Simulation summary

Task: estimate the r2SCAN meta-GGA result for the (011) facet of KAu3Cd2 (space group Cmcm).
Answer: work function Φ 3.81 eV

Q: What does r2SCAN meta-GGA give for the (11-20) facet of Pd2In3 (space group P-3m1)?
A: The work function Φ is 4.46 eV.

Q: What does r2SCAN meta-GGA give for the (201) facet of Ta4NiAl (space group P4/mcc) (no spin)?
A: The work function Φ is 4.12 eV.

Task: estimate the r2SCAN meta-GGA result for the (211) facet of CaPr2Sn2 (space group P4/mbm).
Answer: work function Φ 3.25 eV

Task: estimate the r2SCAN meta-GGA result for the (01-12) facet of Cu5Ge (space group R32).
Answer: work function Φ 4.63 eV

Task: estimate the r2SCAN meta-GGA result for the (101) facet of ZrTiC (space group C2/m).
Answer: work function Φ 3.66 eV

Q: What does r2SCAN meta-GGA give for the (01-12) facet of Sc4Ni3Ga (space group R-3m) (no spin)?
A: The work function Φ is 3.29 eV.

Q: What does r2SCAN meta-GGA give for the (001) facet of Y3GeSe2 (space group Immm)?
A: The work function Φ is 2.52 eV.

Task: estimate the r²SCAN+rVV10 result for the (011) facet of YSe5 (space group Cmcm).
Answer: work function Φ 5.37 eV

Q: What does r2SCAN meta-GGA give for the (10-12) surface of Rh3CuAl2 (space group P-3m1)?
A: The work function Φ is 4.84 eV.

Q: What does r2SCAN meta-GGA give for the (201) facet of infinite-layer NdNiO2?
A: The work function Φ is 2.19 eV.

Q: What does r2SCAN meta-GGA give for the (011) surface of Sr2MgGe2N2 (space group P21/m)?
A: The work function Φ is 3.00 eV.